Simulation summary

Compound; Case; Method; Remark; Result
bare W(110); "reaction HfCp2Cl2 → Hf(C5H5)2Cl* + Cl* (HfCp2Cl2 = dichlorobis(cyclopentadienyl)hafnium) at a full inhibitor layer of bis(dimethylamino)dimethylsilane (bound by SiMe2(NMe2)2 → SiC4H12N* + C2H6N*; 1.3 per nm²), 1.48 nm² cell, gas at 10 Pa"; transition-state theory on r²SCAN+rVV10; "not checked against measurements; its electronic state is in doubt; the inhibitors move aside, over an unknown barrier; with estimated vibrations"; "log10 of the pre-exponential factor for the reaction from the adsorbed state in s⁻¹ at 250 °C 12.0; log10 of the surface reaction rate constant relative to the adsorbed state, k in s⁻¹, T = 250 °C -0.8"
bare Ru(0001); "reaction Ru(C6H6)(chd) → Ru(chd)* + C6H6* (Ru(C6H6)(chd) = (benzene)(1,3-cyclohexadiene)ruthenium) at a full inhibitor layer of acetylacetone (enol) (bound by Hacac → C5H7O2* + ½ H2; 2.5 per nm²), 1.57 nm² cell, gas at 10 Pa"; transition-state theory on r²SCAN+rVV10; "not checked against measurements; an upper limit; from a constrained structure, not a true saddle; the inhibitors move aside, over an unknown barrier; the true top may be higher; with estimated vibrations"; "log10 of the pre-exponential factor for the reaction from the adsorbed state in s⁻¹ at 250 °C 11.9; log10 of the surface reaction rate constant relative to the adsorbed state, k in s⁻¹, T = 250 °C -11.1"
a-SiO2 (4.1 OH/nm²); "reaction O-H* + WF6 → O-WF5* + HF at a full inhibitor layer of acetic acid (bound by AcOH + OH* → C2H3O2* + H2O; 3.4 per nm²), surface cell area 1.45 nm², p = 10 Pa"; transition-state theory on r²SCAN+rVV10; "not checked against measurements; one patch of a glass that a learned potential made; the slab has a lower form; with estimated vibrations"; "log10 of the pre-exponential factor for the reaction from the adsorbed state in s⁻¹ at 400 °C 10.6; log10 of the surface reaction rate constant relative to the adsorbed state, k in s⁻¹, T = 400 °C -2.7"
amorphous Si3N4 with 4.3×10¹⁴ cm⁻² NH2 and 4.3×10¹⁴ cm⁻² NH; reaction NH2* + benzaldehyde → N=C7H6* + H2O, surface cell area 1.16 nm², p = 10 Pa; transition-state theory on r²SCAN+rVV10; "this method missed its lab check on sticking probabilities; its edge-sharing tetrahedra may be unusually reactive; one patch of a glass that a learned potential made; the saddle may be that of another motion; the slab has a lower form; with estimated vibrations"; "log10 of the pre-exponential factor for the reaction from the adsorbed state in s⁻¹ at 250 °C 9.9; log10 of the surface reaction rate constant relative to the adsorbed state, k in s⁻¹, T = 250 °C -5.2"
amorphous HfO2 with 6.7 OH per nm²; "reaction O-[C3H9Si]* + HfCl4 → O-HfCl3* + [C3H9Si]Cl at a full inhibitor layer of (dimethylamino)trimethylsilane (bound by SiMe3(NMe2) + H* → SiC3H9* + C2H7N; 2.5 per nm²), 1.19 nm² cell, gas at 10 Pa"; transition-state theory on r²SCAN+rVV10; "not checked against measurements; one patch of a glass that a learned potential made; with estimated vibrations"; "log10 of the pre-exponential factor for the reaction from the adsorbed state in s⁻¹ at 250 °C 13.5; log10 of the surface reaction rate constant relative to the adsorbed state, k in s⁻¹, T = 250 °C 1.5"